Computed values

compound & space group & functional & result \\
\hline
CeB$_{4}$O$_{6}$(OH)$_{2}$Cl & Cc & r2SCAN+U & rate of change of the band gap with pressure -1.2 meV/GPa; calculated derivative of the band gap with respect to ln V 0.10 eV; calculated change in the smallest direct energy gap per unit volumetric strain 0.11 eV; volume dependence of the magnetic moment, ∂ln m/∂ln V 0.02; modulus of hydrostatic compression 79.5 GPa \\
Ag$_{2}$As$_{2}$O$_{7}$ & C2/c & r2SCAN & rate of change of the band gap with pressure -5.3 meV/GPa; calculated derivative of the band gap with respect to ln V 0.20 eV; calculated change in the smallest direct energy gap per unit volumetric strain 0.21 eV; volume dependence of the magnetic moment, ∂ln m/∂ln V -0.17; modulus of hydrostatic compression 38.4 GPa \\
TlClO3 & R3m & r2SCAN & rate of change of the band gap with pressure 68.5 meV/GPa; calculated derivative of the band gap with respect to ln V -1.50 eV; calculated change in the smallest direct energy gap per unit volumetric strain 0.34 eV; modulus of hydrostatic compression 22.0 GPa \\
La$_{2}$ZnHfO$_{6}$ & R$\bar{3}$ & r2SCAN & rate of change of the band gap with pressure -13.5 meV/GPa; calculated derivative of the band gap with respect to ln V 2.12 eV; calculated change in the smallest direct energy gap per unit volumetric strain 2.12 eV; modulus of hydrostatic compression 157 GPa \\